crystal, symmetry, system, method, remark, isotropic ²⁷Al hyperfine coupling a [MHz], axial ²⁷Al hyperfine coupling b (A∥ = a + 2b) [MHz]
α-Al2O3, R-3c, "Cu on Al's site, charge 0, spin 1, about C3 symmetry, nucleus: Al with 6 O at 1.84 to 1.98 Å, 3.24 Å from the atom with the most spin, mean of 3 alike", HSE06, the isotropic part lacks core polarization, -1.71, 0.48